Computed values

compound, space group, case, functional, result
tetragonal MgKP, No. 129, -, r2SCAN, lowest zone-center optical phonon frequency (negative if imaginary) 107.9 cm⁻¹; direction-averaged optical dielectric constant 5.342; n∞ (orientational average) 2.311
monoclinic ordered CoGe0.5Si0.5, No. 4, uniaxial strain ε = -0.5% along [010], PBE, maximum first-shell bond length around silicon 2.847 angstrom; strain averaged over the two transverse directions 0.154 %